Simulation summary

With MACE-MPA-0 (machine-learned potential), we obtain for a neutral vacant B site (10-fold site) in orthorhombic Mn$_{6}$B$_{2}$Si (Immm, No. 71) (36-atom simulation cell, with respect to the elemental phases) a formation energy of 1.90 eV.

Calculations on a neutral vacant Sc site in trigonal barium scandium niobium oxide (Ba$_{3}$Sc$_{2}$NbO$_{9}$) (P$\bar{3}$m1, No. 164) (30-atom simulation cell, with respect to the elemental phases) with HSE06 (remark: doubtful: it includes the strain energy of another functional's geometry) yield a formation energy of 16.95 eV.

Calculations on neutral interstitial H in rhombohedral Y$_{8}$GeAs$_{3}$Te$_{3}$ (R$\bar{3}$m, No. 166) (30-atom simulation cell, with respect to the elemental phases) with r2SCAN yield a formation energy of -0.59 eV.

With r2SCAN, we obtain for a neutral vacant Zr site in monoclinic lithium magnesium zirconium selenide (Li$_{2}$MgZrSe$_{4}$) (P2/m, No. 10) (32-atom simulation cell, with respect to the elemental phases) a formation energy of 8.37 eV.

With LDA, we obtain for the neutral Au self-interstitial in triclinic Au-Ag-Zn compound Au$_{5}$Ag$_{4}$Zn$_{4}$ (P$\bar{1}$, No. 2) (26-atom simulation cell, with respect to the elemental phases) (remark: doubtful: it includes the strain energy of another functional's geometry) a formation energy of 0.40 eV.

With PBEsol, we obtain for the neutral Zn self-interstitial in orthorhombic La-Co-Zn compound LaCo$_{2}$Zn$_{5}$ (Immm, No. 71) (32-atom simulation cell, with respect to the elemental phases) a formation energy of 1.17 eV.

Calculations on a neutral Sr-on-Au antisite in tetragonal Sr-Au compound Sr$_{2}$Au (I4/mcm, No. 140) (supercell size: 24 atoms, chemical potential limit: Au-rich) with PBEsol yield a formation energy of 3.31 eV.

Calculations on a neutral N interstitial in BaPtPd2 (C2/m) (36-atom cell, from the pure elements) with TM (remark: doubtful: it includes the strain energy of another functional's geometry) yield a formation energy of 1.19 eV.

Calculations on a neutral vacant Cu site (site 1 of 4) in tetragonal copper aluminum germanide (Cu$_{9}$Al$_{2}$Ge) (P4/mmm, No. 123) (48-atom simulation cell, with respect to the elemental phases) with PBEsol yield a formation energy of 0.62 eV.

Calculations on a neutral vacant Au site in tetragonal Au-Ag compound AuAg$_{2}$ (I4/mmm, No. 139) (supercell size: 27 atoms, chemical potential limit: Au-rich) with r²SCAN+SOC (remark: doubtful: it includes the strain energy of another functional's geometry) yield a formation energy of 0.78 eV.

Calculations on a neutral Pd-on-Mg antisite in tetragonal Mg-Ti-Pd compound MgTi$_{2}$Pd$_{9}$ (P4/mmm, No. 123) (48-atom simulation cell, with respect to the elemental phases) with SevenNet-l3i5 (machine-learned potential) yield a formation energy of 1.94 eV.

With vdW-DF-cx, we obtain for a neutral vacant Sr site in tetragonal strontium lanthanum rhodium nitride (SrLaRh$_{2}$N$_{2}$) (P$\bar{4}$m2, No. 115) (24-atom simulation cell, with respect to the elemental phases) (remark: doubtful: it includes the strain energy of another functional's geometry) a formation energy of 4.68 eV.